First-principles data

When neutral Ga_N (site 1 of 3) in trigonal Al5GaN6 in P31m (36-atom cell, chemical potentials of the pure elements) is calculated with SevenNet-0 (machine-learned potential), the energy of formation is 8.98 eV.

When neutral V_Si (site 3 of 3) in monoclinic Ge2Si3C3Sn2 in Cm (30-atom cell, chemical potentials of the pure elements) is calculated with DFT (PBE) (remark: doubtful: it includes the strain energy of another functional's geometry), the energy of formation is -0.48 eV.

We ran optB88-vdW on neutral Ta_Li in ferroelectric TaLiO3 (40-atom cell, chemical potentials of the pure elements) (remark: doubtful: it includes the strain energy of another functional's geometry) and found that its energy of formation is 4.13 eV.

When neutral V_Sn in monoclinic ordered Sn0.125Si0.875 in Cm (Si-rich case, periodic cell with 32 atoms) is calculated with MACE-MPA-0 (machine-learned potential), the energy of formation is 2.71 eV.

When neutral C_N in trigonal Al2Zr4CN in P-3m1 (32-atom cell, chemical potentials of the pure elements) is calculated with PET-OMAD-S (machine-learned potential), the energy of formation is 1.78 eV.

When neutral V_Ga (site 5 of 5) in trigonal ordered Ga0.625Al0.375N in P3m1 (48-atom cell, chemical potentials of the pure elements) is calculated with PET-OMat-S (machine-learned potential), the energy of formation is 6.98 eV.

When a neutral Si vacancy in LuScSi2O7 in C2 (33-atom cell, from the pure elements) is calculated with r2SCAN meta-GGA (remark: doubtful: it includes the strain energy of another functional's geometry), the energy of formation is 15.86 eV.

We ran DFT (PBE) on a neutral Ga-on-In antisite in In2GaAlO6 in P-6m2 (30-atom cell, from the pure elements) (remark: doubtful: it includes the strain energy of another functional's geometry) and found that its energy of formation is -0.55 eV.

When neutral In_Sc in trigonal InPtSc in P31m (27-atom cell, chemical potentials of the pure elements) is calculated with MACE-MPA-0 (machine-learned potential), the energy of formation is 1.61 eV.

We ran MACE-MPA-0 (machine-learned potential) on a neutral Zr vacancy (site 1 of 4) in Zr4S2Se3Te3 in P3m1 (48-atom cell, from the pure elements) (remark: doubtful: it includes the strain energy of another functional's geometry) and found that its energy of formation is 3.91 eV.

When neutral V_Nb in rhombohedral NbTaLi2O6 in R3 (40-atom cell, chemical potentials of the pure elements) is calculated with DFT (PBE) (remark: doubtful: it includes the strain energy of another functional's geometry), the energy of formation is 17.11 eV.

When neutral O_i in monoclinic AlBN2 in Cm (32-atom cell, chemical potentials of the pure elements) is calculated with SevenNet-l3i5 (machine-learned potential) (remark: doubtful: it includes the strain energy of another functional's geometry), the energy of formation is 0.59 eV.

When neutral V_Fe in alpha′-FeCo (Fe-rich case, periodic cell with 32 atoms) is calculated with MACE-MPA-0 (machine-learned potential), the energy of formation is 1.98 eV.

When neutral P_Ga in trigonal Al5GaP3As3 in P3m1 (48-atom cell, chemical potentials of the pure elements) is calculated with AM05 (remark: doubtful: it includes the strain energy of another functional's geometry), the energy of formation is 2.42 eV.

We ran DFT (PBE) on neutral H_i in orthorhombic LiC in Immm (biaxially strained by -1.2% in the (001) plane, supercell of 32 atoms, lithium-rich) (remark: doubtful: it includes the strain energy of another functional's geometry) and found that its energy of formation is 1.33 eV.

When a neutral W-on-Ge antisite in WMoGeSi3 in P4mm (24-atom cell, from the pure elements) is calculated with DFT (PBEsol), the energy of formation is 2.86 eV.

When neutral V_Te (site 4 of 6) in monoclinic Mo4SSeTe6 in Pm (24-atom cell, chemical potentials of the pure elements) is calculated with PET-OMAD-S (machine-learned potential) (remark: doubtful: it includes the strain energy of another functional's geometry), the energy of formation is 2.69 eV.

We ran SevenNet-l3i5 (machine-learned potential) on neutral V_Mg (6-fold site) in trigonal Mg3P2 in P-3m1 (Mg-rich case, periodic cell with 30 atoms) and found that its energy of formation is 1.59 eV.

We ran DFT (PBE) on neutral V_Ge in monoclinic GeSi2O6 in C2 (36-atom cell, chemical potentials of the pure elements) (remark: doubtful: it includes the strain energy of another functional's geometry) and found that its energy of formation is 12.20 eV.

We ran DFT (PBEsol) on a neutral Mg vacancy in MgHgS2 in R3m (28-atom cell, from the pure elements) and found that its energy of formation is 5.45 eV.

When neutral V_Nb in rhombohedral NbHfCN in R3m (28-atom cell, chemical potentials of the pure elements) is calculated with PW91 (remark: doubtful: it includes the strain energy of another functional's geometry), the energy of formation is 3.02 eV.

We ran PET-OMat-S (machine-learned potential) on neutral V_N (site 5 of 5) in triclinic Zr8C3N5 in P1 (32-atom cell, chemical potentials of the pure elements) and found that its energy of formation is 3.20 eV.

When neutral Cu_i in rhombohedral LaOF in R-3m (24-atom cell, chemical potentials of the pure elements) is calculated with PBE+D3 (remark: doubtful: it includes the strain energy of another functional's geometry), the energy of formation is 4.51 eV.

When neutral V_Ni in cubic RuNi3Si8 in Pm-3m (24-atom cell, chemical potentials of the pure elements) is calculated with rSCAN (remark: doubtful: it includes the strain energy of another functional's geometry), the energy of formation is 2.41 eV.